With PBEsol on HSE06 geometries, we obtain for a regular Si-Si bond with added NH (charge 0; 1.4 Å into the Si from the interface; nearest its centre are N at 0.1 Å, H at 1.1 Å and Si at 1.7 Å) in a stack of model structure 2 for the SiO₂-on-Si(001) system (remark: atoms' shifts narrowly missed their lab check; one small model of the interface) a mean initial-state Si 2p core-electron binding energy shift (ΔCEBE) induced by the defect on 2 atoms lying 1.7 Å from its centre of -0.06 eV, a defect-induced initial-state O 1s core-level shift for one atom 2.6 Å from the defect center of -0.07 eV, a defect-induced initial-state O 1s core-level shift for one atom 2.7 Å from the defect center of -0.09 eV, a defect-induced initial-state O 1s core-level shift for one atom 2.8 Å from the defect center of -0.08 eV, a defect-induced initial-state O 1s core-level shift for one atom 2.9 Å from the defect center of 0.23 eV and a defect-induced initial-state Si 2p binding-energy shift for one atom 3.1 Å from the defect center (lower-valued of 2 site types at that distance) of -0.12 eV.